Within r2SCAN, Co occupying Ru sites at the coincidence-lattice interface of RuAl(110) against Si-terminated SiC(111) of the 3C polytype (energetically preferred site, 1.64 nm² of interface per solute atom, 13:20 surface cells matched at 16.1°, mismatch strain of 0.8% and -1.3% taken up by SiC) (remark: an idealized interface, with no sites tried inside the SiC) is found to have a Voronoi volume of the Co solute of 13.9 Å^3.